Simulation summary

Crystal & Symmetry & System & Functional & Remark & Workfunction [eV] \\
\hline
tin sesquiselenide & R-3m & free-standing 2D crystal, 3 monolayers & HSE06+D3(BJ) & - & 5.0 \\
RhNb$_{2}$S$_{6}$ & C2/m & free-standing 2D crystal, 2 monolayers & WC & - & 6.0 \\
Mo$_{3}$TaTi & Fmm2 & (100) facet, 9.5 Å thick layer & r²SCAN & - & 3.8 \\
MoTaS$_{3}$Se & Cm & free-standing 2D crystal, 1 monolayer & r²SCAN & doubtful & 5.9 \\
Hf$_{3}$ScTe$_{8}$ & C2/m & free-standing 2D crystal, 1 monolayer & rVV10 & doubtful & 5.4 \\
HfSbS4 & - & P substituting for S (next to 2 Hf and 1 Sb) in a sheet, 1 in 24 & r2SCAN+SOC & - & 6.0 \\
Ba2LuWO6 (110) & Fm-3m & 5.9 Å slab & GGA-PBEsol & - & 3.4 \\
AlZn$_{3}$Y$_{4}$ & R-3m & (10-10) facet, 7.2 Å thick layer & r²SCAN & - & 3.3 \\